First-principles data

Task: estimate the HSE06-D3(BJ)//r2SCAN+rVV10 result for the reaction N-[C3H7Cl2Si]* + HfCp(NMe2)3 → N-Hf(C5H5)(NMe2)2* + [C3H7Cl2Si]NMe2 (HfCp(NMe2)3 = (cyclopentadienyl)tris(dimethylamido)hafnium) at a full inhibitor layer of trichloro(propyl)silane (bound by Si(nPr)Cl3 + H* → SiC3H7Cl2* + HCl; 2.6 per nm²), less one molecule per cell, on amorphous Si3N4 with 4.3×10¹⁴ cm⁻² NH2 and 4.3×10¹⁴ cm⁻² NH (1.16 nm² cell) (remark: not checked against measurements; from a constrained structure, not a true saddle; its edge-sharing tetrahedra may be unusually reactive; one patch of a glass that a learned potential made; the slab has a lower form).
Answer: ETS − E(separated reactants) 3.07 eV and activation barrier from the adsorbed state 3.86 eV

Q: What does ωB97M-V//r2SCAN+rVV10 give for the reaction O-[C3H9Si]* + Ru(EtCp)(NC4H4) → O-Ru(NC4H4)* + [C3H9Si]EtCp (Ru(EtCp)(NC4H4) = (ethylcyclopentadienyl)(pyrrolyl)ruthenium) at a full inhibitor layer of (dimethylamino)trimethylsilane (bound by SiMe3(NMe2) + H* → SiC3H9* + C2H7N; 0.7 per nm²) on SiOCH model surface of methylated a-SiO2 (2.8 Si-CH3/nm², 1.4 OH/nm²) (1.45 nm² cell) (remark: not checked against measurements; a higher saddle may lie on the way; from a constrained structure, not a true saddle; one patch of a glass that a learned potential made; the slab may have a lower form)?
A: The ETS − E(separated reactants) is 3.96 eV and the activation barrier from the adsorbed state is 4.74 eV.

Q: What does r2SCAN+rVV10 give for the reaction [C7H5O]* + Mo(CO)6 → [C7H5O]Mo(CO)5* + CO at a full inhibitor layer of benzaldehyde (bound by benzaldehyde → C7H5O* + ½ H2; 2.0 per nm²) on clean W(110) (1.48 nm² cell) (remark: not checked against measurements)?
A: The ETS − E(separated reactants) is 0.77 eV, the activation barrier from the adsorbed state is 1.45 eV, the energy change of reaction from isolated reactants to adsorbed products is 0.09 eV and the reaction energy from the separated reactants to the separated products is 0.28 eV.

Task: estimate the r2SCAN+rVV10 result for the reaction [C5H14NSi]* + Hf(NMe2)4 → NMe2* + [C5H14NSi]Hf(NMe2)3* (Hf(NMe2)4 = tetrakis(dimethylamido)hafnium) at a full inhibitor layer of (dimethylamino)trimethylsilane (bound by SiMe3(NMe2) → SiC5H14N* + ½ H2; 1.9 per nm²) on clean Ru(0001) (1.57 nm² cell) (remark: not checked against measurements; from a constrained structure, not a true saddle).
Answer: ETS − E(separated reactants) 1.30 eV and activation barrier from the adsorbed state 2.00 eV

Task: estimate the r2SCAN+rVV10 result for the reaction [C3H7O]* + Mo(CO)6 → [C3H7O]Mo(CO)5* + CO at a full inhibitor layer of isopropanol (bound by iPrOH + OH* → C3H7O* + H2O; 3.6 per nm²) on amorphous Al2O3 with 7.2 OH/nm² (1.11 nm² cell) (remark: not checked against measurements; one patch of a glass that a learned potential made; the slab has a lower form).
Answer: ETS − E(separated reactants) 1.15 eV, activation barrier from the adsorbed state 1.65 eV, energy change of reaction from isolated reactants to adsorbed products 0.95 eV and reaction energy from the separated reactants to the separated products 0.96 eV